DFT results

When La5S4Sb in Immm is calculated with r2SCAN+rVV10, the principal EFG component Vzz at the Sb site is -2.87 ×10²¹ V/m², the EFG asymmetry parameter η at the Sb site is 0.19, the modulus of the antimony nuclear quadrupole coupling e²Qq/h is 37.7 MHz and the highest pure quadrupole resonance frequency of antimony is 11.2 MHz.

We ran DFT-r2SCAN on N2O11Zr7 in P1 and found that its nearest-neighbour Zr–O distance is 2.01 Å and its nearest-neighbour Zr–N distance is 2.09 Å.